Simulation summary

Calculations on a (100)-oriented ordered Zr0.5Ti0.5O2 surface [No. 31] (7.8 Å thick) with optB88-vdW yield an electron affinity of 3.70 eV. Calculations on a (11-20)-oriented Ga1 Li1 Te2 surface [No. 160] (6.6 Å thick) with SevenNet-l3i5 (machine-learned potential) yield a surface energy of 0.16 J/m2. With MACE-MPA-0+D3(BJ) (machine-learned potential), we obtain for a neutral Se vacancy (next to 3 In) in InGaSe2 [P63mc] (32-atom cell, from the pure elements) a defect formation energy of 2.10 eV. Calculations on neutral antisite Al on the Co sublattice (Al(Co)) in B2 CoAl [No. 221] (32 atoms per supercell) with DFT (PBE) yield a mean outward shift of the defect site's first shell of neighbours of 0.088 Å and a largest shift of a host atom of 0.088 Å. Calculations on the (001) surface of rock-salt CaO [Fm-3m] (7.2 Å film) with DFT (PBEsol) yield a surface energy of 0.73 J/m2. Experimentally, CaO (Fm-3m) has a mean surface energy of 1.31 J/m² (heat of solution). With DFT (PBE), we obtain for a (001)-oriented Fe2 Ni1 Pt3 surface [No. 10] (13.2 Å thick) a calculated band gap of 0.00 eV. With DFT (LDA), we obtain for a (11-20)-oriented ordered Sn0.5Ge0.5Sb surface [No. 160] (9.7 Å thick) a surface energy of 0.48 J/m2. With DFT (LDA), we obtain for C54 TiGe2 a density of states within about 0.2 eV of the Fermi level of 0.347 states/eV per atom. With HSE06@PBE, we obtain for the (100) surface of GaAlS3 [C2/m] (15.1 Å film) a calculated smallest direct gap of 2.043 eV. Calculations on ordered Al0.5In0.25Ga0.25Te0.75Se0.25 [No. 71] with DFT (r2SCAN) yield a volume of 25.2 Å³/atom. Calculations on a Fe-on-Ti substitution (Fe(Ti)) (site 3 of 3) in Ba2 O9 Sr1 Ti3 [No. 156] (1-in-6 replacement) with DFT (PBE) yield a substitution energy of 6.56 eV. Calculations on a (001)-oriented monoclinic NiWO4 surface (9.9 Å thick) with DFT (PBE) yield a net moment of 0.33 μB/atom. With DFT (PBEsol), we obtain for a (110)-oriented Hg1 Y1 surface [No. 221] (15.6 Å thick) (remark: doubtful) a density of states within about 0.2 eV of the Fermi level of 1.123 states/eV per atom. Calculations on a (110)-oriented rocksalt BaO surface [No. 225] (7.9 Å thick) with HSE06@PBE yield an ionization energy of 3.86 eV. As measured, BaO (Fm-3m) has an ionisation energy of 5 eV (photoemission threshold). With PET-OMat-S (machine-learned potential), we obtain for Pt4SiGe3 [Pm] a volume of 16.5 Å³/atom. Calculations on Ge substituting for Al (site 3 of 4) in kyanite (Al2SiO5) [P-1] (1 in 8) with DFT (r2SCAN) yield a calculated widest gap near the Fermi level of 3.234 eV and a calculated gap between filled and empty levels of 0.095 eV. When undoped Al2SiO5 (kyanite, P-1) is measured, the band gap is 9.4 eV (300 K, normal-incidence specular reflectance). With DFT (PBE), we obtain for a (100)-oriented ordered PdGe0.5Si0.5 surface [No. 31] (3.5 Å thick) a density of states within about 0.2 eV of the Fermi level of 0.405 states/eV per atom. With PBE+D3(BJ), we obtain for a sheet of TaWSe4 [Pmmn] (1 layer) a work function of 5.28 eV. Calculations on a (111)-oriented Ag3 Hg1 surface [No. 221] (9.4 Å thick) with DFT (LDA) yield a density of states within about 0.2 eV of the Fermi level of 0.430 states/eV per atom. With PBE+D3(BJ), we obtain for a 2D sheet of Bi1 Sb1 Se2 Te1 [No. 12] (number of layers: 1) a mean distance to the nearest neighbour of 2.880 Å, a height between the outermost atoms of 7.285 Å, a lattice constant a of 4.139 Å and a lattice constant b of 7.188 Å. With rSCAN, we obtain for a Ge-on-Al substitution (Ge(Al)) in Al1 Cs1 O2 [No. 227] (1-in-8 replacement) (remark: doubtful: it includes the strain energy of another functional's geometry) a substitution energy of 6.52 eV. With DFT (PBEsol), we obtain for C5 Ge1 Si5 Sn1 [No. 6] a mean distance from Ge to its 4 nearest neighbours of 2.246 Å and a mean distance from C to its 4 nearest neighbours of 1.984 Å. With DFT (LDA), we obtain for a sheet of HfTiTeSe3 (remark: doubtful) a work function of 5.41 eV. Calculations on ordered Zr0.5Ti0.5Si2 [No. 38] with DFT (PBEsol) yield an energy of formation of -0.71 eV/atom. With DFT (LDA), we obtain for a thin film exposing the (010) face of Ca1 Si2 Zr1 (slab thickness of about 8 Å, indexed in the ordered cell, Ca atoms nearest the surface replaced with La) (remark: doubtful) a density of states at the Fermi level of 0.872 states/eV per atom. With WC, we obtain for a (010)-oriented Fe3 Pd1 surface [No. 65] (8.4 Å thick) (remark: doubtful: it includes the strain energy of another functional's geometry) a surface energy of 2.21 J/m2. Calculations on a (010)-oriented Cu2 Pt1 surface [No. 11] (6.7 Å thick) with MACE-MPA-0 (machine-learned potential) yield a surface energy of 1.67 J/m2. Calculations on a P-on-C substitution (P(C)) (site 3 of 5) in ordered Sn0.2Si0.8C [No. 156] (1-in-15 replacement) with DFT (PBE) yield a lattice constant a of 3.238 Å, a lattice constant c of 13.26 Å, a mean distance from the doped site to its 4 nearest neighbours of 2.218 Å and a change in volume per atom of 3.686 %. With PET-OMAD-S+D3(BJ) (machine-learned potential), we obtain for a (110)-oriented ordered Mg0.75Zn0.25O surface [No. 123] (10.7 Å thick) a surface energy of 1.38 J/m2. With DFT (PBE), we obtain for a (010)-oriented S1 Te2 Zn3 surface [No. 8] (6.3 Å thick) a mean distance to the nearest neighbour of 2.444 Å, a distance between the film's outermost nuclei of 4.868 Å and a shortest distance between two atoms of 2.304 Å. Calculations on a (100)-oriented Bi1 K1 Zn1 surface [No. 129] (4.7 Å thick) with rSCAN yield an ionization energy of 2.91 eV. Calculations on N substituting for O in ScGaO3 [R3c] (16.7% N) with DFT (PBEsol) yield a net spin moment of the cell of 1 μB and a largest spin moment on one atom of 0.584 μB.